compound  symmetry  functional  result
CoAgSe4  P2/m  DFT-r2SCAN  ε″ (interband, 0.5 eV) 3.7; ε″ (interband, 0.75 eV) 15; ε″ (interband, 1 eV) 24; ε″ (interband, 1.25 eV) 25; ε″ (interband, 1.5 eV) 29; ε″ (interband, 2 eV) 14
LaRhZn2  Pmmn  DFT-r2SCAN  ε″ (interband, 3 eV) 13; ε″ (interband, 5 eV) 8.0
InZn2RuBa  P4/mmm  DFT-r2SCAN  ε″ (interband, 0.5 eV) 8.9; ε″ (interband, 0.75 eV) 9.6; ε″ (interband, 1 eV) 5.0; ε″ (interband, 1.25 eV) 4.7; ε″ (interband, 1.5 eV) 6.1; ε″ (interband, 2 eV) 11
HfTiNi2Cu2Ga2  P-4m2  DFT-r2SCAN  ε″ (interband, 3 eV) 16; ε″ (interband, 5 eV) 12
GaMnPt2  I4/mmm  DFT-r2SCAN  ε″ (interband, 3 eV) 15; ε″ (interband, 5 eV) 9.3
Sc8CO3S3  R-3m  DFT-r2SCAN  ε″ (interband, 3 eV) 4.2; ε″ (interband, 5 eV) 5.5
TlK2As  Pbcm  r²SCAN+rVV10  ε″ (interband, 3 eV) 12; ε″ (interband, 5 eV) 4.6
Rh2Sr2Sb  C2/c  DFT-r2SCAN  ε″ (interband, 0.5 eV) 39; ε″ (interband, 0.75 eV) 33; ε″ (interband, 1 eV) 29; ε″ (interband, 1.25 eV) 25; ε″ (interband, 1.5 eV) 21; ε″ (interband, 2 eV) 15
LaSc2Se4  Cmcm  DFT-r2SCAN  ε″ (interband, 0.5 eV) 13; ε″ (interband, 0.75 eV) 13; ε″ (interband, 1 eV) 6.0; ε″ (interband, 1.25 eV) 3.7; ε″ (interband, 1.5 eV) 1.5; ε″ (interband, 2 eV) 0.69
MgCu  Pm-3m  DFT-r2SCAN  ε″ (interband, 0.5 eV) 11; ε″ (interband, 0.75 eV) 21; ε″ (interband, 1 eV) 16; ε″ (interband, 1.25 eV) 14; ε″ (interband, 1.5 eV) 16; ε″ (interband, 2 eV) 24
Sn2Ir2Ba2N  C2/m  DFT-r2SCAN  ε″ (interband, 3 eV) 8.5; ε″ (interband, 5 eV) 5.6
MgCu4Ag  F-43m  DFT-r2SCAN  ε″ (interband, 3 eV) 8.2; ε″ (interband, 5 eV) 3.1
LaRhBr  R-3m  r²SCAN+rVV10  ε″ (interband, 0.5 eV) 0.02; ε″ (interband, 0.75 eV) 0.93; ε″ (interband, 1 eV) 5.0; ε″ (interband, 1.25 eV) 7.8; ε″ (interband, 1.5 eV) 14; ε″ (interband, 2 eV) 23
ZnCuNi2Sc4  R-3m  DFT-r2SCAN  ε″ (interband, 0.5 eV) 92; ε″ (interband, 0.75 eV) 23; ε″ (interband, 1 eV) 10; ε″ (interband, 1.25 eV) 5.3; ε″ (interband, 1.5 eV) 4.8; ε″ (interband, 2 eV) 6.9
TaIrAl  I4mm  DFT-r2SCAN  ε″ (interband, 3 eV) 20; ε″ (interband, 5 eV) 13
Cu3RuLa2  Cm  DFT-r2SCAN  ε″ (interband, 3 eV) 14; ε″ (interband, 5 eV) 6.0
SrMgPt2In  I-4m2  DFT-r2SCAN  ε″ (interband, 3 eV) 9.8; ε″ (interband, 5 eV) 3.9
ZnCaSr  P4/mmm  DFT-r2SCAN  ε″ (interband, 0.5 eV) 55; ε″ (interband, 0.75 eV) 31; ε″ (interband, 1 eV) 18; ε″ (interband, 1.25 eV) 14; ε″ (interband, 1.5 eV) 16; ε″ (interband, 2 eV) 6.8
RuTiSr2O6  P4/mmm  DFT-r2SCAN  ε″ (interband, 3 eV) 3.3; ε″ (interband, 5 eV) 6.8
AlNi2Mg3  Fd-3m  DFT-r2SCAN  ε″ (interband, 0.5 eV) 58; ε″ (interband, 0.75 eV) 26; ε″ (interband, 1 eV) 23; ε″ (interband, 1.25 eV) 26; ε″ (interband, 1.5 eV) 28; ε″ (interband, 2 eV) 28
Ir3W2Nb  P4/mmm  DFT-r2SCAN  ε″ (interband, 0.5 eV) 45; ε″ (interband, 0.75 eV) 16; ε″ (interband, 1 eV) 15; ε″ (interband, 1.25 eV) 18; ε″ (interband, 1.5 eV) 21; ε″ (interband, 2 eV) 29
UBC  Cmcm  DFT-r2SCAN  ε″ (interband, 3 eV) 12; ε″ (interband, 5 eV) 8.0
Na3Pt9B5  Cmcm  DFT-r2SCAN  ε″ (interband, 3 eV) 11; ε″ (interband, 5 eV) 6.4
Pt2La6AsSe3  C2/m  r²SCAN+rVV10  ε″ (interband, 0.5 eV) 52; ε″ (interband, 0.75 eV) 30; ε″ (interband, 1 eV) 15; ε″ (interband, 1.25 eV) 8.0; ε″ (interband, 1.5 eV) 5.8; ε″ (interband, 2 eV) 3.3
Sn2ZnAgCa  I-4m2  DFT-r2SCAN  ε″ (interband, 0.5 eV) 8.8; ε″ (interband, 0.75 eV) 10; ε″ (interband, 1 eV) 15; ε″ (interband, 1.25 eV) 27; ε″ (interband, 1.5 eV) 25; ε″ (interband, 2 eV) 16
Bi4Au3AgSr2  P-4m2  r²SCAN+rVV10  ε″ (interband, 3 eV) 15; ε″ (interband, 5 eV) 6.1
Hf2ZrBi  P4/mmm  DFT-r2SCAN  ε″ (interband, 3 eV) 15; ε″ (interband, 5 eV) 15
Cu4HfY2Ge4  Immm  DFT-r2SCAN  ε″ (interband, 0.5 eV) 26; ε″ (interband, 0.75 eV) 29; ε″ (interband, 1 eV) 26; ε″ (interband, 1.25 eV) 26; ε″ (interband, 1.5 eV) 20; ε″ (interband, 2 eV) 18
Zr2HfMg2  I4/mmm  DFT-r2SCAN  ε″ (interband, 0.5 eV) 53; ε″ (interband, 0.75 eV) 44; ε″ (interband, 1 eV) 52; ε″ (interband, 1.25 eV) 40; ε″ (interband, 1.5 eV) 35; ε″ (interband, 2 eV) 25
AuCu5Pd6  Cmmm  DFT-r2SCAN  ε″ (interband, 3 eV) 9.8; ε″ (interband, 5 eV) 5.4
Ga8Zn2Mg  C2/m  DFT-r2SCAN  ε″ (interband, 3 eV) 7.2; ε″ (interband, 5 eV) 1.5
VCoIr  P63/mmc  DFT-r2SCAN  ε″ (interband, 0.5 eV) 39; ε″ (interband, 0.75 eV) 33; ε″ (interband, 1 eV) 35; ε″ (interband, 1.25 eV) 45; ε″ (interband, 1.5 eV) 48; ε″ (interband, 2 eV) 45